crystal	symmetry	case	lab value	method	remark	result
amorphous oxide of In and Zn in the atomic ratio 2:1	-	O atom (of a hydroxyl; neighbours Zn at 2.05 Å (which has 5 O), In at 2.20 Å (6 O); H at 0.969 Å; 0.97 Å from the defect) at interstitial H (charge +1; as a hydroxyl; nearest metals Zn at 2.4 Å, In at 2.6 Å, In at 2.8 Å, In at 2.8 Å and In at 3.4 Å)	-	r²SCAN ΔSCF	a learned potential made the glass; includes a lasting rearrangement of the glass; without the cell's charged background, about 0.2 eV higher per unit of positive charge	XPS chemical shift ΔEb of the O 1s level relative to its mean in the defect-free film 1.40 eV
isolated Hf atom on defective free-standing ML GaSe (one V_Se, upper face)	-	-	-	RPBE on r²SCAN+rVV10 geometries	the same calculation in r2SCAN+rVV10 missed its lab check; the highest hop lies on one face, not in the crossing	relative energy of the permeation transition state (reference: isolated atom) -1.76 eV; energy relative to an adatom on the pristine sheet at the transition state for passing through -1.29 eV
bare Cu(111) slab	-	surface Cu atom (bonded to H and 9 Cu, and to Si of the adsorbate; level with the adsorbate-free surface's top heavy atom; one of 2 alike) beside intact adsorbed SiH3(NEt2), coverage 1.14 per nm²	-	r²SCAN on r²SCAN+rVV10 geometries	-	Bader effective charge of copper in the ground state -0.03 e; Bader charge on core-ionised Cu, counting the hole's positive charge 0.49 e
carbon	Fd-3m	substitutional Hg (Hg_C), charge +1, spin 3/2, about Td symmetry, nucleus: C with 4 C at 1.52 to 1.54 Å, 3.66 Å from the atom with the most spin, mean of 12 alike	-	PBEsol on HSE06 geometries	-	¹³C isotropic hyperfine parameter a_iso 2.07 MHz; ¹³C anisotropic hyperfine parameter b (A∥ = a + 2b) 0.60 MHz; Voronoi spin population of the atom 0.011 electrons
AlN	P63mc	H on N's site at the threading edge (a-type) dislocation, Burgers vector 1/3⟨11-20⟩, line along [0001], glide plane (1-100), core structure: 4 ring, one defect per 10.0 Å of line	-	HSE06 on r²SCAN geometries	not checked against measurements	stable q (core site, EF − EV = Eg/2) 0.00 e; most stable charge state in the bulk with the Fermi level at mid-gap 2 e; charge transition level ε(+2/0) at the dislocation core, relative to the bulk VBM 2.76 eV; charge transition level ε(0/-1) at the dislocation core, relative to the bulk VBM 3.08 eV; charge transition level ε(-1/-2) at the dislocation core, relative to the bulk VBM 3.67 eV; charge transition level ε(+2/0) in the bulk, relative to the VBM 3.15 eV
titanium diboride	P6/mmm	interstitial vanadium	-	PBEsol on r²SCAN geometries	not checked against measurements; may not be converged with the cell's size	E_sol(V) vs. bulk V 9.78 eV
In-Ga-Zn oxide (amorphous, 2:3:1 metal atomic ratio)	-	O atom (bonded to 1 In and 2 Ga; 3.44 Å from the defect) at an O vacancy (charge +2; the missing O was bonded to 1 In and 2 Ga; nearest metals Ga at 2.3 Å, Ga at 2.4 Å, In at 2.6 Å, Zn at 2.8 Å and Ga at 3.1 Å)	-	HSE06 on r²SCAN geometries	such values missed their lab check; a learned potential made the glass; includes a lasting rearrangement of the glass	¹⁷O quadrupole coupling constant (C_Q) 5.86 MHz
(001)-(2×1) surface of Ge, clean away from the reaction site	-	reaction CH(CH3)2* → H* + C3H6(g) (β-hydride elimination; the group's β H atom goes to a surface Ge atom that is two bonds from its site) at the two atoms of one dimer (Ge-CH(CH3)2 and Ge-H), 2.56 nm² cell	-	r²SCAN+rVV10	-	transition-state interatomic distance of the H–Ge bond made in the reaction 1.62 Å; d(C–H) at the TS (bond cleaved) 1.90 Å; TS bond length of the shorter of the two Ge–C bonds that are cleaved 2.32 Å; TS bond length of the longer of the two Ge–C bonds that are cleaved 3.13 Å; lower bound on the magnitude of the imaginary frequency at the transition state 542 cm-1
polar Pca2₁ phase of HfO2 with 9.38 cat.% Sc and 9.38 cat.% V	-	stress-free, one quasi-random Hf26Sc3V3O64 cell, uniform polarization reversal through the tetragonal structure	-	r²SCAN+rVV10	the tetragonal structure is distorted	transition-state cell volume normalised by the number of cation sites 32.87 Å³; theoretical E_gap (at the transition state) 2.3 eV
monoclinic zirconium oxide	P21/c	Ca–vacancy complex (Ca_Zr–Vac_O), charge -1, spin 1/2, on the O site with 3 Zr at a mean 2.09 Å, about C1 symmetry, nucleus: O with 3 Zr at 2.09 to 2.26 Å and 1 Ca at 2.34 Å, 4.54 Å from the atom with the most spin	-	PBEsol on HSE06 geometries	-	isotropic part of the ¹⁷O hyperfine tensor -3.35 MHz; ¹⁷O dipolar hyperfine coupling T (A∥ = a_iso + 2T) -2.83 MHz; CQ(¹⁷O) 1.64 MHz; Voronoi spin population of the atom 0.037 electrons
reaction Ni(dmap)2* → Ni(CH3N(CH3)CH2C(CH3)O)(dmap)* + H* on Ni/Si-terminated NiSi(111) precovered with 3.9 I per nm²	-	1.54 nm² cell, dmap: 1-dimethylamino-2-propoxide	-	RPBE//rev-vdW-DF2	the saddle has no imaginary mode on a rigid slab; any barrier to entering the layer is left out	transition-state energy relative to the gas-phase reactant 1.25 eV
beryllium selenide	F-43m	-	a = 5.13 Å (sphalerite)	RPBE	-	a-axis lattice constant 5.227 Å